formula  symmetry  method  result
Tl3HgBr5  I4/mcm, #140  r2SCAN+rVV10  ΔHf -0.81 eV per atom
A7 antimony  -  optB86b-vdW  net magnetization 0.00 Bohr magnetons per atom